HSE06 on r2SCAN geometries predicts that a Zn atom (bonded to 4 O; 3.83 Å from the defect) at interstitial H (charge -1; as H on metal; nearest metals Zn at 1.8 Å, In at 1.9 Å, In at 2.3 Å, Zn at 2.8 Å and Zn at 3.2 Å) in amorphous oxide of In and Zn in the atomic ratio 1:2 (remark: such values missed their lab check; a learned potential made the glass; usually not the lowest form at this charge; includes a lasting rearrangement of the glass; the sign means little, as η is near 1) has a ⁶⁷Zn quadrupolar coupling constant C_Q of -10.0 MHz.
HSE06 on r2SCAN geometries predicts that a Zn atom (bonded to 5 O; to 4 O without the defect; 3.30 Å from the defect) at interstitial H (charge +1; as a hydroxyl; nearest metals Ga at 2.4 Å, Zn at 2.5 Å, Ga at 3.0 Å, Ga at 3.1 Å and Ga at 3.2 Å) in amorphous oxide of Ga and Zn in the atomic ratio 5:1 (remark: such values missed their lab check; a learned potential made the glass) has a ⁶⁷Zn quadrupolar coupling constant C_Q of 22.8 MHz.
PBEsol on rescaled r2SCAN geometries predicts that a free-standing (010) nanofilm (thickness 0.46 nm) of RhSi (Pnma) (3-layer slab) (remark: this method missed its lab check on elements' work functions) has a work function Φ of 4.95 eV.
LAK on r2SCAN geometries predicts that a Zn atom (bonded to 4 O; 3.70 Å from the defect) at an O vacancy holding two H (charge +2; as one H on metal and a hydroxyl; the missing O was bonded to 1 In, 1 Ga and 2 Zn; nearest metals Ga at 1.9 Å, Zn at 2.0 Å, In at 2.6 Å, Ga at 3.3 Å and Zn at 3.5 Å) in amorphous multicomponent oxide with In, Ga and Zn cations in a mole ratio of 1:1:4 (remark: such values missed their lab check; a learned potential made the glass; the structure isn't a minimum in HSE06) has a ⁶⁷Zn quadrupolar coupling constant C_Q of 36.7 MHz.
rev-vdW-DF2 with HSE06 band edges gives Gd on Be's site in wurtzite BeO (P63mc) (with the pure elements as reservoirs) (remark: the guest's 4f shell is frozen; not checked against measurements) a defect formation energy at mid-gap of 4.73 eV and a lowest-formation-energy charge state at midgap of 1 e.
r²SCAN gives a defect pair of a hydrogen interstitial and a sulfur dopant on a carbon site (H_i–S_C) in 4H-SiC (4H structure, charge state +1, at the carbon site coordinated by 4 silicon atoms at 1.89 Å) (remark: such values missed their lab check) an initial-state C 1s core-level binding energy shift relative to the pristine crystal for an atom 4.9 Å from the defect center of 0.55 eV.
r2SCAN+rVV10 gives the band of the O-H stretch of hydrogen-bonded OH bonded to Si (the lower in wavenumber of 2 such; one mode per cell) at the reacting site after the step Sn-O-H* + HfCl4 → Sn-O-HfCl3* + HCl (earlier: SnCl4 binds at O-H and loses Cl as HCl, then H2O replaces the grafted group's Cl with OH, releasing HCl (three times)) on α-cristobalite SiO2(101) surface with 4.9 single silanol groups per nm² (lateral cell size 1.6 nm²) (remark: not checked against measurements; the product may have lower forms) an infrared band strength per cell for out-of-plane polarisation of 99 km/mol.
ωB97X-D3(BJ) predicts that the homogeneous gas-phase silylation step TaBr5 + Si2Cl6 → Ta(SiCl3)Br4 + SiBrCl3 has an entropy change from separated reactants to the transition state on the singlet potential energy surface at 298 K and 1 bar of -201.4 J/(mol K) and a zero-point vibrational energy contribution to the enthalpy of activation from separated reactants along the singlet path of 1.3 kJ mol⁻¹.
HSE gives a defect pair of a scandium dopant on an aluminum site and a magnesium dopant on an aluminum site (Sc_Al–Mg_Al) in wurtzite AlN (charge 0, spin 1/2, about Cs symmetry, nucleus: N with 3 Al at 1.90 to 1.91 Å and 1 Mg at 2.21 Å, with the most spin) a nitrogen-14 hyperfine interaction tensor eigenvalue closest to zero of -14.1 MHz, an intermediate-magnitude principal value of the ¹⁴N hyperfine tensor of -14.1 MHz, a largest-magnitude principal value of the ¹⁴N hyperfine tensor of 78.1 MHz and a core contribution to A_iso(¹⁴N) of -30.6 MHz.
HSE gives a defect pair of a substitutional gold dopant and a substitutional aluminum dopant (Au_Si–Al_Si) in c-Si (charge 0, spin 1, about C3v symmetry, nucleus: Si with 4 Si at 2.35 to 2.36 Å, 7.73 Å from the atom with the most spin, mean of 6 alike) (remark: the ground state is unsure; the isotropic part lacks core polarization) a ²⁹Si A-tensor principal component of least magnitude of -1.67 MHz, a ²⁹Si A-tensor principal component of second-largest magnitude of -1.79 MHz and a largest-magnitude principal component of A(²⁹Si) of -4.59 MHz.
RPBE gives C at the Σ11 (113)[1-10] symmetric tilt grain boundary in fcc Au (one solute atom per 0.71 nm²) (remark: only its sign in r2SCAN was checked against measurements) a solute-induced change in the work of separation per solute atom in the Rice-Wang model, solute staying where cleavage leaves it (negative = embrittling) of -0.56 eV.
DD-r2SCAN gives a defect pair of a zirconium dopant on a lanthanum site and a hafnium dopant on a lanthanum site (Zr_La–Hf_La) in hexagonal La2O3 (global-minimum configuration found for each charge state) (remark: the supercell may bias an open shell's anisotropy; not checked against measurements) a minimum eigenvalue of the elastic dipole tensor P(q = -1), electron chemical potential at the VBM (positive for a defect that expands the host) of -17.2 eV, a second-largest principal value of the elastic dipole tensor P_ij at q = -1 with the Fermi level at the valence band edge (positive sign for expansion) of -6.1 eV and a P_1 in the -1 charge state for E_F = E_v (elastic dipole principal values ordered P_1 ≥ P_2 ≥ P_3, positive for dilatation of the crystal) of -3.9 eV.
PBE0-D3(BJ)//ωB97X-D3(BJ) gives the product complex of the gas-phase abstraction AlH(CH3)2 + O → AlH(CH2)(CH3) + OH (triplet) (remark: not checked against measurements) a relative enthalpy at 298 K (vs. separated reactants) of -231.5 kJ mol⁻¹.
harmonic transition-state theory on RPBE//rev-vdW-DF2 predicts that HCOOH* → COOH* + H* on Ru(0001) precovered with 5.9 O/nm² (simulation cell of 1.02 nm² in the surface plane) (remark: the barrier may be too high, as the path starts above the reactants' lowest state) has a log10 of the forward rate constant in s⁻¹ at 200 °C of 1.4, a log10 of the forward rate constant in s⁻¹ at 300 °C of 3.3, a log10 of the forward rate constant in s⁻¹ at 400 °C of 4.6 and a log10 k_b (s⁻¹ per site, unit coverages) at 300 °C of 4.9.
HSE06 on r2SCAN geometries gives an In atom (bonded to 6 O at 2.08 to 2.35 Å) in amorphous multicomponent oxide with In, Ga and Zn cations in a mole ratio of 3:1:1 (pristine, quenched model 7) (remark: such values missed their lab check, which had only other elements; a learned potential made the glass) a ¹¹⁵In nuclear quadrupole coupling constant (C_Q) of 150 MHz.
r2SCAN+rVV10 predicts that the (0001) surface of GaN, three quarters of its topmost gallium atoms capped by OH and the remainder by H2O, following adsorption of 1.9 HF per square nanometer (lateral cell area of 1.05 nm²) (remark: a rebuilt layer, which a real surface needn't reach; the polar slab has an unscreened field; the starting surface has a lower form) has a mean Bader charge before modification of surface N bonded to 1 H of the added atoms of -1.66 e, a mean Bader charge of surface N bonded to 1 added H, after modification of -1.50 e, an average initial length of the N–Ga back bonds left unbroken by the modification, for surface N atoms that bond to 1 added H of 1.942 Å and a post-modification average N–Ga back-bond distance (unbroken bonds) at surface N sites with 1 added H of 1.938 Å.
r2SCAN ΔSCF on HSE06 geometries predicts that an O atom (bonded to 1 W at 1.78 Å and 1 Ga at 1.90 Å with an angle of 133°; bonded to the added W; 2.4 Å into the amorphous In3GaZn2O8 from the interface) at W on In's site with added H (charge +4; 4.5 Å into the amorphous In3GaZn2O8 from the interface) in a stack of amorphous In3GaZn2O8 capped with amorphous HfO2 (remark: atoms' shifts narrowly missed their lab check; one small model of the interface; includes a wider rearrangement of the stack) has a XPS binding-energy shift of O 1s from the same atom's defect-free value of 1.64 eV.
HSE06 on r2SCAN+rVV10 geometries gives a SnS-type SnSiSeTe monolayer in which Si and Te sit on the upper side and Sn and Se on the lower side (homogeneous polarization reversal with the lattice held fixed) (remark: not checked against measurements; not at this method's own saddle) a transition barrier between opposite polarization states of 137.74 meV per 4-atom cell.
ωB97M-V//ωB97X-D3(BJ) gives the gas-phase dissociation PtF(acac)⁺ → Pt(acac)⁺ + F (acac: acetylacetonato) (remark: not checked against measurements) a dissociation energy at 0 K of 3.00 eV.
PBE0-D3(BJ)//ωB97X-D3(BJ) predicts that the gas-phase ion-pair formation e⁻ + Zr(NMe2)3(OSiH3) → Zr(NMe2)2(OSiH3)⁺ + NMe2⁻ + e⁻ (remark: not checked against measurements) has a thermochemical onset at 0 K of 8.82 eV.
r²SCAN predicts that Al-site Ru at the commensurate Al3Sc(111)/TiN(111) heterointerface, Ti-terminated on the TiN side (Γ = 1/0.87 atoms/nm², 1:4 interface supercell, twisted by 0°, TiN lattice strained -3.4% and -3.4%) (remark: not checked against measurements; an idealized interface, with no sites tried inside the TiN; the conductor would break within itself first) has a free-surface segregation energy from a substitutional site in bulk Al3Sc (negative if bound), solute on the Al3Sc fracture surface of 0.42 eV.
HSE06 on r2SCAN geometries gives heavily Be-doped GaAlAs2 (P-4m2) with 6.25% substitution on the Ga sublattice (6.8×10²⁰ cm⁻³) (ordered alloy, periodically repeated neutral dopants, lattice constants fixed at the undoped r2SCAN values, no SOC) (remark: not checked against measurements) an energy of the Γ valley above the CBM (undoped) of 0.051 eV, a doping-induced shift of the Γ valley relative to the conduction band edge of 0.000 eV, an energy of the conduction-band valley at fractional position 0.94 along the Γ→M line relative to the conduction-band minimum, undoped host of 0.254 eV and a doping-induced change in the energy of the conduction valley at 0.94 of the way along Γ→M relative to the CBM of -0.015 eV.
HSE06-D3(BJ)//r2SCAN+rVV10 with a CCSD(T) cluster correction predicts that the reaction N-H* + N-B(NH2)2* → (N)2B(NH2)* + NH3 (condensation; following N-H* + BCl3 → N-BCl2* + HCl and then N-BCl2* + NH3 → N-BCl(NH2)* + HCl and then N-BCl(NH2)* + NH3 → N-B(NH2)2* + HCl; the grafted B is bonded to one NH of the surface) on β-phase Si3N4(0001) at coverages of 6.0 NH2 nm⁻² and 6.0 NH nm⁻² (periodic cell with a 1.50 nm² cross section) (remark: not checked against measurements; a higher saddle may lie on the way; the saddle covers only part of the step) has a reaction barrier of 1.65 eV and a reverse activation barrier E_a,r with respect to the adsorbed products of 0.56 eV.
r2SCAN+rVV10 gives (Y, W) co-doped TiO2 in the α-PbO2 structure (2 Y and 1 W on Ti sites per 16 f.u.) (lowest-energy configuration found, zero stress, space group P1) (remark: not checked against measurements; the α-PbO2-type cell is partly reconstructed; the α-PbO2-type cell's phonons weren't tested) an average Y–ligand bond length of 2.256 Å, an effective coordination number of Y of 6.4, an average Ti–ligand bond length of 1.938 Å, an effective coordination number of Ti of 5.3, an average W–ligand bond length of 1.873 Å and an effective coordination number of W of 5.1.